[r2SCAN] PdSe (001) in P4_2/mmc: electron work function = 5.42 eV
[HSE06+D3] Cu2SiSeS2 in Cmc2_1: net magnetization = 0.00 μ_B/atom
[r2SCAN] NiPSe in Pbca (remark: the magnetic order is undecided): maximum on-site magnetic moment = 0.37 μB, net magnetization = 0.00 T, modulus of the electron spin polarization P(E_F) = 0.00 %, energetic preference for ferromagnetism over the lowest-lying alternative ordering = -2 meV per magnetic atom
[r2SCAN+rVV10] ilmenite KSbO3: energy gain upon hole self-trapping = 1.12 eV, depth of the in-gap state of the self-trapped hole = 2.77 eV
[r2SCAN] Hf8N (001) in P2/m: specific surface energy = 1.95 J m-2
[r2SCAN, from the Fermi surface] HfTiAl2 in I4/mmm: ⟨ω_p⟩ = 4.16 eV
[r2SCAN+rVV10] CdZnO2 (100) in Pna2_1: VBM depth below vacuum (semi-local functional) = 5.88 eV, electron affinity (semilocal DFT) = 5.45 eV
[r2SCAN] Be12CON6 (01-12) in R-3: specific surface energy = 1.01 J m-2
[revTPSS] Hf5ZrS8 in Cm: density = 7.69 g/cm3, total DOS at the Fermi energy = 0.34 per eV per atom
[r2SCAN+U+rVV10] PbMn4O7(SeO3) in P1: heat of formation = -1.61 eV per atom
[HSE06] PbHfGe4O12 in C2/m: calculated VBM–CBM gap = 2.91 eV
[r2SCAN+rVV10] Zr2N2Te (01-11) in P-3m1: specific surface energy = 0.99 J m-2
[r2SCAN] Ca4ThB10C10 in P4/m: heat of formation = -0.44 eV per atom
[r2SCAN for the defects, against the other code's G0W0 band edges] K3SbO in P1: n-type dopability limit E_C − E_F (E_C from one-shot GW) = 0.75 eV
[HSE06] BaMgO2 in P3_121: calculated smallest direct gap = 4.88 eV, density = 4.76 g/cm3, E_hull (compound itself excluded from the hull) = 43 meV atom⁻¹
[r2SCAN+D4] HoTe3 in P-3m1 (remark: 4f moments left out): net magnetization = 0.00 μ_B/atom